First-principles data

Ge2 Ni9 S2 [I-4m2]; DFT-r2SCAN; unscreened plasma energy of free electrons: 2.72 eV; least unscreened plasma energy over polarisations: 1.45 eV; lowest plasmon: 19.45 eV; plasmonic quality −ε1/ε2 at 633 nm: 0.56; sunlight absorbed by an opaque piece: 36 %; daylight through a 10 nm film: 26 %
Au1 Br6 Pd2 [C2/m]; r2SCAN+rVV10; distance to the next valence band of its spin: 0.54 eV
Pu3BiH3 [Pm-3n]; DFT-r2SCAN; interband ε2 (0.5 eV): 20; interband ε2 (0.75 eV): 25; interband ε2 (1 eV): 18; interband ε2 (1.25 eV): 16; interband ε2 (1.5 eV): 14; interband ε2 (2 eV): 7.3
Al2 Mg1 Pd1 Sc4 [R-3m]; DFT-r2SCAN; volume: 19.8 Å³ per atom
Al11 Ir1 Y1 [C2/m]; DFT-r2SCAN; unscreened plasma energy of free electrons: 5.47 eV; least unscreened plasma energy over polarisations: 4.52 eV; lowest plasmon: 16.36 eV; plasmonic quality −ε1/ε2 at 633 nm: 0.68; sunlight absorbed by an opaque piece: 25 %; daylight through a 10 nm film: 14 %
Ag1 Ba2 Pd3 Sb4 [P-4m2], 121Sb nuclear gamma resonance (NGR) spectrum; r2SCAN+rVV10; mean isomer shift against InSb: 0.10 mm/s
Cu1 F5 Pd1 Rb1 [Imma]; DFT-HSE06; theoretical least direct gap: 2.32 eV
C2 Fe1 Sc1 [P4/nmm]; DFT-r2SCAN; shear modulus: 97.6 GPa; Young's modulus: 247 GPa; Poisson ratio: 0.27; density: 5.00 g/cm³; hydrostatic bulk modulus: 175 GPa; universal anisotropy index: 1.2
ordered Sr0.5Ca0.5Pt4B [P6/mmm]; DFT-r2SCAN; permittivity at 633 nm (ε1): -3.3; permittivity at 633 nm (ε2): 21
ordered Cu3Ta0.6Nb0.4S4 [P-42m]; DFT-HSE06; theoretical band gap: 2.69 eV
ordered Rb0.2K0.8H [C2/m]; DFT-r2SCAN; mean electron effective mass: 0.53 electron masses
Ag1 Cu1 P2 Rb4 [C2/m]; DFT-HSE06; theoretical band gap: 1.83 eV
Y2PtAu3Al4 [P-4m2]; DFT-r2SCAN; states at the Fermi level: 0.42 per eV per atom
TiMnAl6 [P4/mmm]; DFT-r2SCAN; electrons per atom (filled shells, Ti 3d): 3.2; band centre from the Fermi level (filled shells, Ti 3d): -1.67 eV; electrons per atom (filled shells, Mn 3d): 5.9; band centre from the Fermi level (filled shells, Mn 3d): -2.30 eV; electrons per atom (filled shells, Al 3p): 2.2; band centre from the Fermi level (filled shells, Al 3p): -4.10 eV
Cu2 Mn2 Pd2 Pt1 [C2/m]; DFT-r2SCAN; electrons per atom (filled shells, Mn 3d): 5.5; band centre from the Fermi level (filled shells, Mn 3d): -3.34 eV; electrons per atom (filled shells, Pd 4d): 9.4; band centre from the Fermi level (filled shells, Pd 4d): -3.19 eV; electrons per atom (filled shells, Pt 5d): 9.2; band centre from the Fermi level (filled shells, Pt 5d): -3.46 eV
La2 Li1 Ni4 Si3 [P-4m2]; DFT-r2SCAN; electrons per atom (filled shells, La 5d): 2.4; band centre from the Fermi level (filled shells, La 5d): -2.66 eV; electrons per atom (filled shells, La 4f): 0.2; band centre from the Fermi level (filled shells, La 4f): -1.80 eV; electrons per atom (filled shells, Ni 3d): 8.9; band centre from the Fermi level (filled shells, Ni 3d): -1.98 eV